Formula; Space group; Functional; Result
full-Heusler SnVFe₂; -; r2SCAN; "average Bader volume per Fe atom 13.2 Å3; average Bader volume per V atom 11.0 Å3; average Bader volume per Sn atom 17.6 Å3"
Ag₆TeF₁₂; No. 148; r2SCAN; "mean Bader charge on silver atoms 0.96 e; mean Bader charge on tellurium atoms 2.80 e; mean Bader charge on fluorine atoms -0.71 e"